At the HSE06 ΔSCF on r2SCAN+rVV10 geometries level, a Cl atom (bonded to Ti) of intact adsorbed TiCl4 on pristine surface of amorphous InGaZnO4 (coverage 0.86 per nm²) (remark: not checked against measurements; one small patch, and a learned potential made the glass) shows a Cl 2p3/2 binding energy minus that of Cl bonded to Ti in gaseous TiCl4 of -1.74 eV.